- Bi2CuO4 [I4/mmm], (100) surface, 3.9 Å film: HISS density of states within about 0.2 eV of the Fermi level 0.121 states/eV per atom
- Au3Pd7 [#12]: GGA-PBEsol density of states within about 0.2 eV of the Fermi level 1.299 states/eV per atom
- FeZr2Si2 [#127], (100) slab, 6.1 Å thin film: HSE density of states within about 0.2 eV of the Fermi level 0.522 states/eV per atom
- BiSnIn3 [#12], (001) slab, 10.6 Å thin film: r²SCAN density of states within about 0.2 eV of the Fermi level 0.402 states/eV per atom
- MnCu4In [P63mc], (10-10) surface, 8.4 Å film: GGA-PBEsol density of states within about 0.2 eV of the Fermi level 0.435 states/eV per atom, spin polarisation near the Fermi level -10.58 %
- Al3CuPd2 [#123], (101) slab, 8.6 Å thin film: GGA-PBEsol density of states within about 0.2 eV of the Fermi level 0.417 states/eV per atom
- CrSnAgSe3 [#63], (110) slab, 10.8 Å thin film: GGA-PBEsol density of states within about 0.2 eV of the Fermi level 0.254 states/eV per atom, spin polarisation near the Fermi level 82.03 %, largest spin moment on one atom 2.937 μB
- Y4AlCl5 [C2/m], (010) surface, 5.6 Å film: HISS density of states within about 0.2 eV of the Fermi level 0.549 states/eV per atom
- ZnAu2Y3, (110)-oriented film, thickness of about 13 Å, with substitution of the outermost Au by Ag: LDA density of states within about 0.2 eV of the Fermi level 0.874 states/eV per atom
- TiWO4, (110)-oriented film, approximately 7 Å in thickness, {100}-oriented in the parent tetragonal frame, tellurium in place of the outermost oxygen: r²SCAN density of states within about 0.2 eV of the Fermi level 0.250 states/eV per atom
- AlInSe2 [#140]: SG4 density of states within about 0.2 eV of the Fermi level 0.083 states/eV per atom, shear modulus (Hill average) 24.58 GPa, Young's modulus (Hill average) 60.11 GPa, elastic constant C11 65.54 GPa, elastic constant C12 24.20 GPa, elastic constant C13 12.83 GPa
- Fe2CoPt [I-4m2], (100) surface, 7.2 Å film: GGA-PBEsol density of states within about 0.2 eV of the Fermi level 1.059 states/eV per atom, spin polarisation near the Fermi level -58.36 %, largest spin moment on one atom 2.999 μB
- SnZn2Mg3 [#123], (110) slab, 11.7 Å thin film: LDA density of states within about 0.2 eV of the Fermi level 0.385 states/eV per atom
- Pt3Co [#139], (100) slab, 3.8 Å thin film: r²SCAN (remark: doubtful) density of states within about 0.2 eV of the Fermi level 0.742 states/eV per atom, spin polarisation near the Fermi level -18.56 %
- MoW3 [#139], (100) slab, 8.9 Å thin film: HSE12s density of states within about 0.2 eV of the Fermi level 0.615 states/eV per atom
- YNi2CuGa4 [R-3m]: r²SCAN density of states within about 0.2 eV of the Fermi level 0.420 states/eV per atom